DFT results

Within DFT-r2SCAN, a sheet of ZnI2 is found to have a calculated band gap of 2.5 eV.
Within GAM, cesium rubidium magnesium arsenide (Cs₂RbMg₁₂As₉) (Cmmm) (remark: doubtful: it includes the strain energy of another functional's geometry) is found to have an enthalpy of formation of -0.1 eV atom⁻¹.
Within rVV10, C4H5NO4Se (P-1) (+0.8% uniaxial strain along [010]) (remark: doubtful: a label or description may not fit the structure that was computed) is found to have an E_strain of 0.018 meV per atom and a σ (uniaxial, tension positive) of 0.056 GPa.
Within DFT-HSE06, cadmium metaborate (Cccm) is found to have an absorption edge at α = 10 μm⁻¹ of 6.387 eV, a spectral reflectance at 589 nm of 7.009 %, a real refractive index (589 nm) of 1.720, an optical constant k at λ = 589 nm of 0.000, a real refractive index (193 nm) of 1.917 and an optical constant k at λ = 193 nm of 0.155.
rubidium aluminum phosphide (RbAlP) (C2/m) was studied in DFT-PBEsol, where its cell volume per atom equals 25 Å³ per atom.
Within PET-MAD-S 1.6 (machine-learned potential), Hf5TiC2N4 (C2/m) (+1.5% biaxial strain in the (001) plane) is found to have an E_strain of 8.052 meV per atom and an avg. in-plane stress (+ = tension) of 7.182 GPa.
intermetallic Ti₃Mo₅ (Im3̄m) was studied in TM, where its enthalpy of formation equals -0.1 eV atom⁻¹.
Within GFN1-xTB (tight binding), intermetallic Nb₈Pb (I4/mmm) is found to have a bulk modulus of 88 GPa.
intermetallic TaMnAu₆ (C2/m) was studied in DFT-PBEsol, where its isotropic aggregate VP equals 3.682 km/s, its S-wave velocity of the polycrystalline material equals 1.604 km/s and its θD^el equals 211.2 K.
Within DFT-r2SCAN, ZrVMoN3 (I4mm) (on the lattice of ZrTiMoN3) (remark: doubtful) is found to have a spin polarisation near the Fermi level of 13.86 % and a maximum site-projected spin moment of 1.955 μB.
CsKLaBiS₄ (P2/m) was studied in PET-OMat-S+D3(BJ) (machine-learned potential), where its lowest zone-centre optic mode frequency (negative when imaginary) equals 35.38 cm^-1.
Within DFT-HSE06, sodium thallium niobium oxide (Na₂TlNbO₄) (I4̄2m) (+2% biaxial strain in the (110) plane, other dimensions held) is found to have a mean nearest-neighbour distance of 2.104 angstrom, a shortest Tl–X distance (X in the first shell) of 2.852 angstrom and a longest Tl–neighbour distance in the first coordination sphere of 3.360 angstrom.
Zn₆STe₅ (P3m1) (-3% biaxial strain in the (10-10) plane) was studied in Stillinger-Weber (force field), where its cell volume per atom equals 26 Å³ per atom.
intermetallic Ta₃Co₂Cu (P4/mmm) was studied in BEEF-vdW, where its density of states within about 0.2 eV of the Fermi energy equals 1.060 states/eV per atom.
Within DFT-PBEsol, intermetallic Ir₇In (Fm3̄m) is found to have a bulk modulus of 337 GPa.
CoCuAl (F-43m) was studied in PET-OMat-S (machine-learned potential), where its bulk modulus equals 120 GPa.
intermetallic NiAg₃Cu₄ (P2/m) was studied in EAM (force field), where its Hill shear modulus equals 25.32 GPa, its Hill-averaged Young's modulus equals 70.82 GPa, its νH equals 0.398, its isotropic aggregate VP equals 4.008 km/s, its S-wave velocity of the polycrystalline material equals 1.647 km/s and its θD^el equals 229.4 K.
Within TASK, intermetallic Nb₅Ag (Cmmm) (-1.6% uniaxial strain along [001]) is found to have a density of states within about 0.2 eV of the Fermi energy of 0.862 states/eV per atom.
SmYCo (Immm) was studied in PBEsol+DMFT, where its highest long-lived on-site d-electron moment in the paramagnetic (PM) phase equals 0.168 μB, its max. d-shell μ_inst equals 1.423 μB and its effective mass enhancement equals 1.144.
Within HSE12s, intermetallic TaCu (R3̄m) (remark: doubtful: it includes the strain energy of another functional's geometry) is found to have an energy per atom referenced to the CsCl-type structure of 91.18 meV per atom.
Within DFT-PBEsol, Pt3Ag2Cu2 (C2/m) is found to have a cell volume per atom of 14 Å³ per atom.
Within PET-OMat-S (machine-learned potential), CoPd₃Ge₂Si₂ (P4mm) is found to have a bulk modulus of 142 GPa.
Within DFT-PBEsol, magnesium lanthanum niobium oxide (Mg₂LaNbO₆) (C2/m) is found to have a cell volume per atom of 13 Å³ per atom.
Within r2SCAN+D4, nitronium nitrate (N2O5) (P63/mmc) (at 2 GPa) is found to have an average electron effective mass of 7.67 m₀.
Within HSE12, B4P2NSb (P3m1) is found to have a calculated band gap of 0.0 eV.
HgBe7S6Se2 (P3m1) was studied in DFT-r2SCAN, where its enthalpy of formation equals -1.0 eV atom⁻¹.
niobium zirconium tungsten carbide (NbZrW₂C₄) (Imma) (Imma order with 62% unlike pairs) was studied in DFT-HSE06, where its calculated band gap equals 0.0 eV.
Within DFT-r2SCAN, disodium hexafluoroiridate (P3̄1m) (at 5 GPa) is found to have a cell length a of 5.297 angstrom, a unit-cell edge length c of 4.508 angstrom, a crystallographic density Dx of 5.339 g/cm^3, a mean nearest-neighbour distance of 1.993 angstrom, a shortest F–X distance (X in the first shell) of 1.936 angstrom and a longest F–neighbour distance in the first coordination sphere of 1.936 angstrom.
Within PET-OMat-S (machine-learned potential), intermetallic La₃Cu₄In₄ (I4̄3m) is found to have a cell volume per atom of 23 Å³ per atom.
Within HSE12s, iron germanide (Fe₁₃Ge₃) (Pm3̄m) is found to have a density of states within about 0.4 eV of the Fermi energy of 0.288 states/eV per atom, a spin polarisation near the Fermi level of -27.91 % and a maximum site-projected spin moment of 3.229 μB.
rubidium chromium iodide (RbCrI₃) (C2/m) was studied in DFT-HSE06, where its maximum site-projected spin moment equals 3.774 μB.
Y₄BSeS₂ (Cmmm) was studied in DFT-PBEsol, where its cell volume per atom equals 21 Å³ per atom.